First-principles data

| Crystal | Space group | Case | Theory | Remark | Donor level (0/+1) above E_v [eV] | Donor level (0/+1) below E_c [eV] | Acceptor level (-1/0) above E_v [eV] | Acceptor level (-1/0) below E_c [eV] |
|---|---|---|---|---|---|---|---|---|
| Pr2(HPO3)3·H2O | P21/c | point defect N_O, at (0.34, 0.12, 0.8) on a 4e lattice site | HSE06 | 4f levels left out | 2.34 | 5.09 | 3.35 | 4.08 |